GGA-PBE gives Sb substituting for Ge in Si2CGe (R3m) (1 in 7) (remark: doubtful) a ΔE_sub of 1.47 eV.
rVV10 gives the point defect P_Se in hexagonal MoSSe (P-6m2) (substituted fraction x = 1/8) a ΔE_sub of 1.15 eV.
LDA gives the point defect Nb_Ir in orthorhombic RuIrO₄ (Cmmm) (substituted fraction x = 1/4) (remark: doubtful: it includes the strain energy of another functional's geometry) a ΔE_sub of -4.99 eV.
LDA predicts that the point defect Sb_Sn (site 2 of 2) in orthorhombic Sn₂GeSiO₈ (Cmm2) (substituted fraction x = 1/4) has a ΔE_sub of 2.42 eV.